## Ag8Cu (space group C2/m), +4.5% biaxial strain in the (100) plane, other dimensions held
PET-OMat-S (machine-learned potential) results
energy relative to the unstrained cell: 36.82 meV/atom
mean in-plane stress, positive in tension: 6.701 GPa

## La4N2O3 (space group C2/m, no. 12), +2.4% biaxial strain in the (001) plane, other dimensions held
GGA-PBEsol results
energy relative to the unstrained cell: 12.96 meV/atom
mean in-plane stress, positive in tension: 4.479 GPa

## SrCuSeF (space group P4/nmm, no. 129), +1.5% biaxial strain in the (001) plane
LDA results
energy relative to the unstrained cell: 2.523 meV/atom
mean in-plane stress, positive in tension: 1.611 GPa

## Hg5STe4 (space group Imm2), +1% biaxial strain in the (010) plane
r²SCAN results
energy relative to the unstrained cell: 1.397 meV/atom
mean in-plane stress, positive in tension: 0.676 GPa

## RuAl2 (space group Fddd, no. 70), +1.2% uniaxial strain along [010]
GGA-PBEsol results
energy relative to the unstrained cell: 1.832 meV/atom
uniaxial stress, positive in tension: 3.514 GPa

## In4PbGe3Te4 (space group Pm, no. 6), +1.5% biaxial strain in the (001) plane
PET-OMat-S+D3(BJ) (machine-learned potential) results
energy relative to the unstrained cell: 3.244 meV/atom
mean in-plane stress, positive in tension: 1.031 GPa

## CoNi7 (space group Fm-3m), -1.5% biaxial strain in the (001) plane
MEAM (force field) results
energy relative to the unstrained cell: 4.064 meV/atom
mean in-plane stress, positive in tension: -4.070 GPa

## ordered Sn0.5Si2.5C (space group Pmm2, no. 25), +5.4% shear strain between [010] and [100]
PET-OMAD-S (machine-learned potential) results
energy relative to the unstrained cell: 9.652 meV/atom
shear stress: 3.713 GPa